{"formula": "Hf3N", "sg": "R-3c", "case": "lutetium dissolved at low concentration", "xc": "DFT (r2SCAN)", "enthalpy of solution of Lu [eV]": 0.49, "ΔH_sol(Lu) at saturation [eV]": 0.71, "relaxation volume of the Lu solute [Å3]": 3.6}
{"formula": "Fe2WO6", "sg": "P42/mnm", "case": "ion: H, by: interstitial, directions: 3", "xc": "r2SCAN+U (on a learned potential's structures, which DFT didn't relax again where its forces were small, with any size correction from that potential's own relaxations)", "3D percolation barrier for interstitial H migration [eV]": 1.042}
{"formula": "Zn2Ge2AsP3", "sg": "C2", "xc": "hybrid DFT (HSE06)", "E_f [eV/atom]": -0.26}
{"formula": "Be4Te3Se", "sg": "I-42m", "xc": "r2SCAN+rVV10", "bulk modulus B [GPa]": 65}